Compound & System & Functional & Remark & Result \\
\hline
α-cristobalite SiO2(101) with 4.9 Q3 silanols (single Si-OH) per nm² & reaction O-Co(C5H5)* + H2 → O-CoH* + CpH (co-reactant's ligand exchange; following O-H* + CoCp2 → O-Co(C5H5)* + CpH; the grafted Co is bonded to one O and one OH of the surface), 1.63 nm² supercell & transition-state theory on rev-vdW-DF2//r2SCAN+rVV10 & r2SCAN+rVV10 missed its lab check on barriers; a spin crossing wasn't calculated; the products lie above the transition state; the reference surface isn't in its lowest form & log10 of the rate constant of crossing the barrier in s⁻¹ (from the adsorbed state, 100 °C) 4.2; log10 of the rate constant of crossing the barrier in s⁻¹ (from the adsorbed state, 200 °C) 6.0; log10 of the rate constant of crossing the barrier in s⁻¹ (from the adsorbed state, 300 °C) 7.2; log10 of the rate constant of crossing the barrier in s⁻¹ (from the adsorbed state, 400 °C) 8.1 \\
hydroxylated ZrO2(-111) (monoclinic) bearing 2.3 terminal OH/nm², 2.3 bridging OH/nm² and 2.3 H2O/nm² & etch step HBr(g) → Br (on 1 Zr) + H (on 1 O) (HBr splitting its H-Br bond, starting over Zr and O), cell area 1.33 nm² & transition-state theory on HSE06-D3(BJ)//r2SCAN+rVV10 & not checked against measurements & log10 of the rate constant of crossing the barrier in s⁻¹ (from the adsorbed state, 25 °C) 11.5; log10 of the rate constant of crossing the barrier in s⁻¹ (from the adsorbed state, 250 °C) 12.1; log10 of the rate constant of crossing the barrier in s⁻¹ (from the adsorbed state, 600 °C) 12.3 \\
TiN(111) with a full monolayer of NH in the next-layer N positions & reaction N-H* + AlMe3 → N-AlMe2* + CH4 (first ligand exchange), 0.93 nm² supercell & transition-state theory on rev-vdW-DF2//r2SCAN+rVV10 & r2SCAN+rVV10 missed its lab check on barriers & log10 of the rate constant of crossing the barrier in s⁻¹ (from the adsorbed state, 300 °C) 7.5; log10 of the rate constant of crossing the barrier in s⁻¹ (from the adsorbed state, 400 °C) 8.2 \\
beta-Si3N4 (0001) surface, 6.0 NH2/nm² + 6.0 NH/nm² & reaction N-SiH2Cl* + NH3 + NH3 → N-SiH2(NH2)* + NH3·HCl (co-reactant's ligand exchange; following N-H* + SiH2Cl2 → N-SiH2Cl* + HCl; the grafted Si is bonded to one NH of the surface), 1.50 nm² supercell & transition-state theory on ωB97M-V//r2SCAN+rVV10 & r2SCAN+rVV10 missed its lab check on barriers; the products lie above the transition state; this method's largest rise lies between other states & log10 of the rate constant of crossing the barrier in s⁻¹ (from the adsorbed state, 100 °C) 7.5; log10 of the rate constant of crossing the barrier in s⁻¹ (from the adsorbed state, 200 °C) 8.5; log10 of the rate constant of crossing the barrier in s⁻¹ (from the adsorbed state, 300 °C) 9.1; log10 of the rate constant of crossing the barrier in s⁻¹ (from the adsorbed state, 400 °C) 9.6 \\
HfF4(100) & ligand transfer F* + Ti(NMe2)4 → NMe2* + TiF(NMe2)3, which hands NMe2 to a top Hf atom (originally bonded to 6 F), 1.52 nm² cell & transition-state theory on r2SCAN+rVV10 & this method missed its lab check on barriers; a higher saddle may lie on the way; a lower path may exist; the products lie above the transition state & log10 of the rate constant of crossing the barrier in s⁻¹ (from the adsorbed state, 150 °C) 10.7; log10 of the rate constant of crossing the barrier in s⁻¹ (from the adsorbed state, 250 °C) 11.1; log10 of the rate constant of crossing the barrier in s⁻¹ (from the adsorbed state, 350 °C) 11.4 \\
clean Si(111) (2×2) reconstructed with adatoms & reaction SiCl4(g) → SiCl3* + Cl* (dissociative adsorption; SiCl3 goes to the Si rest atom and Cl to the Si adatom) at an adatom and the nearest rest atom (bare Si and bare Si), cell area 1.54 nm² & transition-state theory on r2SCAN+rVV10 & this method missed its lab check on barriers; the saddle may be that of another motion & log10 of the rate constant of crossing the barrier in s⁻¹ (from the adsorbed state, 800 °C) 10.1; log10 of the rate constant of crossing the barrier in s⁻¹ (from the adsorbed state, 1000 °C) 10.3 \\
Al(111) clean surface & reaction F* + SiF3* → SiF4 (ligand's removal by a reducing agent's fragment; following SiF4 → SiF3* + F*; the grafted Si is bonded to one Al of the surface), 1.10 nm² supercell & transition-state theory on r2SCAN+rVV10 & not checked against measurements; the reference surface isn't in its lowest form & log10 of the rate constant of crossing the barrier in s⁻¹ (100 °C) 6.9; log10 of the rate constant of crossing the barrier in s⁻¹ (200 °C) 7.9; log10 of the rate constant of crossing the barrier in s⁻¹ (300 °C) 8.6; log10 of the rate constant of crossing the barrier in s⁻¹ (400 °C) 9.1 \\
AlN(10-10) with adsorbed OH (one per top Al) and H (one per top N) & reaction O-H* + Ti(NMe2)4 → O-Ti(NMe2)3* + HNMe2 (first ligand exchange), 0.93 nm² supercell & transition-state theory on r2SCAN+rVV10 & this method missed its lab check on barriers; a lower path may exist & log10 of the rate constant of crossing the barrier in s⁻¹ (from the adsorbed state, 100 °C) 11.5; log10 of the rate constant of crossing the barrier in s⁻¹ (from the adsorbed state, 200 °C) 11.6; log10 of the rate constant of crossing the barrier in s⁻¹ (from the adsorbed state, 300 °C) 11.7; log10 of the rate constant of crossing the barrier in s⁻¹ (from the adsorbed state, 400 °C) 11.7 \\
Co(0001) clean surface & reaction NMe2* + H* → HNMe2 (ligand's removal by adsorbed hydrogen; following HNMe2 → NMe2* + H*), 0.84 nm² supercell & transition-state theory on r2SCAN+rVV10 & not checked against measurements & log10 of the rate constant of crossing the barrier in s⁻¹ (100 °C) -3.5; log10 of the rate constant of crossing the barrier in s⁻¹ (200 °C) 0.0; log10 of the rate constant of crossing the barrier in s⁻¹ (300 °C) 2.4; log10 of the rate constant of crossing the barrier in s⁻¹ (400 °C) 4.0 \\
Si0.5Ge0.5(100)-(2×1), with one H on each dimer atom & etch step (*Ge)(*GeH)(*Si)Si(OH) + H2O(g) + H2O(g) → (*Ge)(*Si)Si(OH)2 + *GeH2 + H2O(g) (H2O breaking the Si-Ge dimer bond, with a second H2O as the proton's relay), at the Si that starts bonded to O at 1.66, Si at 2.36, Ge at 2.40 and Ge at 2.46 Å, whose 2.46 Å bond breaks, 1.22 nm² cell & transition-state theory on RPBE//r2SCAN+rVV10 & r2SCAN+rVV10 missed its lab check on barriers; one random arrangement of the alloy; the saddle may be that of another motion & log10 of the rate constant of crossing the barrier in s⁻¹ (from the adsorbed state, 25 °C) -11.0; log10 of the rate constant of crossing the barrier in s⁻¹ (from the adsorbed state, 250 °C) -1.5 \\
hydrogen-passivated Ge(100)-2×1 surface with one hydrogen atom on each dimer atom & etch step (*Ge)GeI3 → *GeI + GeI2(g) (GeI2 leaving; once the site has reacted with 2 HI), cell area 1.28 nm² & transition-state theory on RPBE//r2SCAN+rVV10 & r2SCAN+rVV10 missed its lab check on barriers & log10 of the rate constant of crossing the barrier in s⁻¹ (25 °C) 4.8; log10 of the rate constant of crossing the barrier in s⁻¹ (250 °C) 8.3; log10 of the rate constant of crossing the barrier in s⁻¹ (600 °C) 10.2 \\
H-covered InN(000-1) & reaction AlCH3(g) + H* → AlH(CH3)* (insertion in a surface bond) at a surface N atom, H on three top atoms in four, 1.30 nm² cell & transition-state theory on RPBE//r2SCAN+rVV10 & not checked against measurements & log10 of the rate constant of crossing the barrier in s⁻¹ (from the adsorbed state, 400 °C) -0.9; log10 of the rate constant of crossing the barrier in s⁻¹ (from the adsorbed state, 550 °C) 1.5; log10 of the rate constant of crossing the barrier in s⁻¹ (from the adsorbed state, 700 °C) 3.2 \\
H/GaN(0001), with the reaction site excluded from the H coverage & reaction B(C2H5)3(g) + NH2* → NH(B(C2H5)2)* + C2H6(g) (exchange with a surface group; the two bonds swap partners) at a surface Ga atom, 75% H coverage of the top-layer atoms, H bonded to a neighbouring Ga, lateral cell area 1.05 nm² & transition-state theory on HSE06-D3(BJ)//r2SCAN+rVV10 & not checked against measurements; the surface rearranged as it relaxed & log10 of the rate constant of crossing the barrier in s⁻¹ (from an intermediate, 700 °C) 5.6; log10 of the rate constant of crossing the barrier in s⁻¹ (from an intermediate, 900 °C) 7.1; log10 of the rate constant of crossing the barrier in s⁻¹ (from an intermediate, 1100 °C) 8.1 \\
(0001) surface of titanium carrying 0.8 Br per nm² on the terrace & etch step *Ti + *Br → TiBr(g) (the Ti is an adatom, and takes Br from the terrace), 1.19 nm² supercell & transition-state theory on r2SCAN+rVV10 & not checked against measurements; r2SCAN+rVV10's magnetism here may be an artefact; the products lie above the transition state; the saddle may be that of another motion & log10 of the rate constant of crossing the barrier in s⁻¹ (25 °C) 9.5; log10 of the rate constant of crossing the barrier in s⁻¹ (250 °C) 10.7; log10 of the rate constant of crossing the barrier in s⁻¹ (600 °C) 11.3 \\
RuAl(110) with a terrace Cl coverage of 4.0 nm⁻² & etch step *RuCl2 + *Cl → RuCl3(g) (the Ru is an adatom, and takes Cl from the terrace), 1.00 nm² supercell & transition-state theory on rev-vdW-DF2//r2SCAN+rVV10 & not checked against measurements; its electronic state is in doubt; r2SCAN+rVV10's magnetism here may be an artefact; the products lie above the transition state & log10 of the rate constant of crossing the barrier in s⁻¹ (25 °C) -2.7; log10 of the rate constant of crossing the barrier in s⁻¹ (250 °C) 4.0; log10 of the rate constant of crossing the barrier in s⁻¹ (600 °C) 7.5 \\
otherwise adsorbate-free GaAs(110) surface & reaction CH3* + H* → CH4(g) (recombinative desorption) at two bonded surface atoms (Ga-CH3 and N-H), 1.35 nm² supercell & transition-state theory on HSE06-D3(BJ)//r2SCAN+rVV10 & r2SCAN+rVV10 missed its lab check on barriers & log10 of the rate constant of crossing the barrier in s⁻¹ (400 °C) -1.5; log10 of the rate constant of crossing the barrier in s⁻¹ (550 °C) 1.2; log10 of the rate constant of crossing the barrier in s⁻¹ (700 °C) 3.0 \\